Formula  Space group  Case  Functional  Remark  Result  experiment
W3MoSe8  P-6m2  Bi on Se's site  the study of a defect (r2SCAN+rVV10, against HSE06's band edges)  -  ΔH_f of the defect at E_F = E_VBM + E_g/2 in its most favorable growth limit 0.96 eV  -
AuLa4Rh3  Pmm2  -  DFT-r2SCAN  -  crystal density 8.97 g cm⁻³; energy relative to the most stable decomposition products 30 meV per atom; energy of cohesion 5.24 eV per atom; electronic density of states at the Fermi level N(E_F) 0.58 per eV per atom  -
Au12Bi16La11Si  P1  -  HSEsol  -  crystal density 11.25 g cm⁻³; energy relative to the most stable decomposition products 58 meV per atom  -
4Hb-tantalum disulfide  P63/mmc  -  r2SCAN+rVV10  -  crystal density 7.01 g cm⁻³; energy relative to the most stable decomposition products -8 meV per atom; electronic density of states at the Fermi level N(E_F) 0.41 per eV per atom  TaS2 (hexagonal, P63/mmc): density 6.86 g/cm³
TcZn8Si7Sb16  I-4  -  DFT-PBEsol  -  shear modulus μ 28 GPa; Young's modulus 73 GPa  -
PtICl  P-1  -  r2SCAN+rVV10  -  crystal density 6.91 g cm⁻³; energy relative to the most stable decomposition products 50 meV per atom; energy of cohesion 3.31 eV per atom  -
Cd2Hg2Se5Zn  I-4m2  -  QSGW  -  calculated E_gap 1.22 eV  -
As2Mg  I4122  -  r2SCAN's harmonic phonons  -  band-gap ZPR (fixed lattice, r2SCAN phonons) -56 meV; electron–phonon band gap shift at 300 K from r2SCAN phonons, excluding thermal expansion -134 meV  -
Sr16CrSi7O32  P1  -  r2SCAN0  -  calculated E_gap 5.39 eV  -
tristrontium aluminate  R-3m  -  G₀W₀@r2SCAN (with r2SCAN's spin-orbit coupling added)  -  minimum vertical band gap from one-shot GW with spin-orbit coupling 6.01 eV; calculated G₀W₀+SOC gap difference E_g(direct) − E_g(fundamental) 0.02 eV  -
Ca2P3Pd2Pt2  I-4m2  -  DFT-r2SCAN  -  net magnetic moment μ 0.00 μ_B/atom  -
smithsonite (ZnCO3)  R-3c  (10-14) surface  HSE06, as a correction to r2SCAN+rVV10  -  ionization energy of the lowest-energy surface (HSE06) 8.29 eV; E_vac − E_C (HSE06) 2.43 eV  -
LiDyW2O8  P2/c  -  DFT-r2SCAN  -  ΔE_f -2.76 eV per atom  -
ZnHf6N4  Cmcm  -  DFT-r2SCAN  -  net magnetic moment μ 0.00 μ_B/atom  -
HfO16Ti5Zn4  Cm  -  r2SCANh  -  calculated E_gap 3.69 eV  -
Ge3Ti3V2  P63/mcm  -  DFT-r2SCAN  -  shear modulus μ 90 GPa; Young's modulus 224 GPa  -
MgCd2ZnTe4  I-4  -  DFT-HSE06  -  calculated E_gap 2.12 eV  -
CuO4Ra2Sc  P4/mmm  -  the study of doping limits (r2SCAN, against HSE06's band edges)  -  upper limit of the Fermi level under n-type doping, measured down from the CBM 0.656 eV  -
C5Nb2Ta4  C2/m  dilute limit of Os doping  DFT-r2SCAN  -  osmium heat of solution 2.52 eV; osmium solution energy E_sol at saturation 2.52 eV; change in crystal volume on incorporating a single osmium impurity -2.5 Å^3  -
Cl5CuK2  I4mm  (312) face  r2SCAN+rVV10  may be polar  surface energy 0.27 J/m^2  -
BaY2O2  I4/mmm  -  r2SCAN+rVV10  -  compression modulus 36 GPa  -
BeS4Zn3  R3m  -  r2SCAN+U, scaled to measurement  -  Mn²⁺ emission energy (r2SCAN+U) 2.10 eV  -
BaBi2S4  P-6  (0001) surface  r2SCAN+rVV10  -  surface energy 0.64 J/m^2  -
AcGa2Ir3  P6/mmm  (10-11) face  DFT-r2SCAN  -  WF 4.29 eV  -
GeIn8O28Si7  Cm  (010) face  DFT-r2SCAN  -  surface energy 1.40 J/m^2  -
zircon-type yttrium arsenate  -  (100) face  DFT-r2SCAN  -  χ (semilocal DFT) 3.25 eV; ionization potential (semilocal DFT) 8.20 eV  -
pyrite-type magnesium ditelluride  -  -  DFT-r2SCAN  -  shear modulus μ 25 GPa; Young's modulus 63 GPa  -
Y2Rh9B6  P6/mmm  (0001) surface  RPA, on RPBE's structures  -  RPA adsorption energy of CO -1.67 eV  -
Fe5Ga2Si  I4/mmm  -  DFT-r2SCAN  -  net magnetic moment μ 0.00 μ_B/atom  -
CuAlGeSe4  I-4  -  the study of doping limits (r2SCAN, against HSE06's band edges)  -  upper limit of the Fermi level under n-type doping, measured down from the CBM 0.71 eV; p-type Fermi level limit above E_v 0.39 eV; lesser of the p-type doping limit above E_V and the n-type doping limit below E_C 0.39 eV  -
Pt2Ti  Immm  -  DFT-r2SCAN  -  net magnetic moment μ 0.00 μ_B/atom  -
beta-zirconium nitride iodide  -  -  r2SCAN+rVV10  -  ΔE_f -1.65 eV per atom  -